DFT (r2SCAN) run on Zn2SeTe (P3m1), uniaxial strain ∥ [0001]: -3.6%, transverse dimensions constant finished: hole mass (harmonic mean over directions) = 0.322 m_e, energy relative to the unstrained cell = 12.54 meV/atom, uniaxial stress, positive in tension = -4.356 GPa
DFT (PBE) run on TiHfSr2O6 (P4/mmm) (remark: doubtful) finished: hole mass (harmonic mean over directions) = 1.221 m_e
DFT (PBEsol) run on Cd2SnSiO6 (R3) (remark: doubtful) finished: hole mass (harmonic mean over directions) = 2.401 m_e
DFT (LDA) run on Zn5Mg3S8 (Pm), +1% (100) biaxial strain finished: hole mass (harmonic mean over directions) = 0.511 m_e, energy relative to the unstrained cell = 1.355 meV/atom, mean in-plane stress, positive in tension = 1.188 GPa
DFT (PBE) run on Zn3MgO4 (Pmm2), -1.5% (001) biaxial strain (remark: doubtful) finished: hole mass (harmonic mean over directions) = 0.597 m_e
DFT (LDA) run on ScGe2SbTe5 (P3m1), (10-10)-plane biaxial strain: +1%, cell clamped out of plane finished: hole mass (harmonic mean over directions) = 0.151 m_e
DFT (PBE) run on marshite (CuI) finished: hole mass (harmonic mean over directions) = 0.427 m_e [lab value: hole mass = 1.4 m_e (from emission band temperature shift, exciton-electron collision emission)]
DFT (LDA) run on Mo2TlScO8 (P-3m1) (remark: doubtful) finished: hole mass (harmonic mean over directions) = 1.179 m_e
PBE+D3(BJ) run on Sn3S5Se (P3m1), at 1.5 GPa (remark: doubtful) finished: hole mass (harmonic mean over directions) = 0.704 m_e
DFT (PBE) run on Pb2GeS3 (P3m1) (remark: doubtful: the gap is so narrow that the bands may be inverted) finished: hole mass (harmonic mean over directions) = 0.123 m_e
DFT (PBE) run on Na3LiCl4 (P-43m) (remark: doubtful) finished: hole mass (harmonic mean over directions) = 2.355 m_e
DFT (PBEsol) run on Y4ZnN4O (P-43m) finished: hole mass (harmonic mean over directions) = 0.785 m_e
DFT (PBEsol) run on TaNb2AsO10 (Pm), at 12 GPa finished: hole mass (harmonic mean over directions) = 1.650 m_e
DFT (r2SCAN) run on GeSi11 (P3m1) finished: hole mass (harmonic mean over directions) = 0.246 m_e
PW91 run on Ta2O5 (Pmm2), +2.4% (001) biaxial strain finished: hole mass (harmonic mean over directions) = 1.876 m_e
DFT (PBE) run on rhombohedral BiFeO3 (R3c) (remark: doubtful) finished: hole mass (harmonic mean over directions) = 3.264 m_e
RPBE run on Zn6MgO7 (Cm), (001)-plane biaxial strain: +1.5%, cell clamped out of plane finished: hole mass (harmonic mean over directions) = 0.580 m_e
DFT (LDA) run on GaScAl2O6 (R3), -1.5% biaxial strain in the (0001) plane finished: hole mass (harmonic mean over directions) = 1.585 m_e
DFT (PBE) run on Cd4STe3 (P-4m2) finished: hole mass (harmonic mean over directions) = 0.145 m_e
GLLB-SC run on Ga3PAs2 (Cc), (010)-plane biaxial strain: +2.25%, cell clamped out of plane finished: hole mass (harmonic mean over directions) = 0.137 m_e
DFT (PBE) run on SnSiO4 (F222) (remark: doubtful) finished: hole mass (harmonic mean over directions) = 2.851 m_e
GLLB-SC run on cubic TiBaO3 (Pm-3m), uniaxial strain ∥ [110]: +1%, transverse dimensions constant (remark: doubtful) finished: hole mass (harmonic mean over directions) = 1.394 m_e
AM05 run on AlGaP2 (Pmc21) finished: hole mass (harmonic mean over directions) = 0.347 m_e
AM05 run on AlIn2YO6 (R3) finished: hole mass (harmonic mean over directions) = 1.977 m_e
PBE+D3 run on BP (F-43m), in the unit cell of BAs finished: hole mass (harmonic mean over directions) = 0.280 m_e
GLLB-SC run on GeSiO4 (I-4) (remark: doubtful) finished: hole mass (harmonic mean over directions) = 6.024 m_e
rSCAN run on Sc2CH2 (I-4m2) finished: hole mass (harmonic mean over directions) = 0.556 m_e
DFT (PBE) run on PtHfS4 (P2/m) finished: hole mass (harmonic mean over directions) = 0.580 m_e
DFT (PBE) run on Sn2CaBaO6 (P4/mmm) (remark: doubtful) finished: hole mass (harmonic mean over directions) = 1.012 m_e
r2SCAN+rVV10 run on beta-Sn3N4 (remark: doubtful) finished: hole mass (harmonic mean over directions) = 2.505 m_e
DFT (PBEsol) run on AlGaIn2O6 (Cm), +2% (001) biaxial strain finished: hole mass (harmonic mean over directions) = 2.649 m_e, energy relative to the unstrained cell = 5.923 meV/atom, mean in-plane stress, positive in tension = 4.175 GPa
DFT (PBEsol) run on AlGaCu2O4 (P-3m1), uniaxially strained by +2% along [0001] (remark: doubtful) finished: hole mass (harmonic mean over directions) = 4.292 m_e